Simulation summary

1. CuAl₂PN₄ (No. 121), temperature: 300, mass of: Cu, mass: 27.0: Boltzmann equation in PET-MAD, on a structure that the potential relaxed and DFT didn't, with Cu's mass set to 27 mean phonon thermal conductivity at 300 K from ML-potential Boltzmann transport with mass substitution on one element 48.57 W/mK, maximum directional κ_lat at T = 300 K from the phonon BTE with an ML potential and an artificial mass for one element 60.21 W/mK, lattice thermal conductivity along the least conductive direction at 300 K (BTE, machine-learned potential, atomic mass of one element changed) 42.75 W/mK, lattice thermal conductivity anisotropy ratio κ_max/κ_min at 300 K (BTE, machine-learned potential, one element's mass changed) 1.41, mean lattice thermal conductivity κl at 300 K from Boltzmann transport using an ML potential, with all elements monoisotopic and one assigned a different mass 48.74 W/mK, average phonon linewidth-to-frequency ratio at 300 K from the Boltzmann transport equation using a machine-learned potential with the mass of one element altered 0.98 %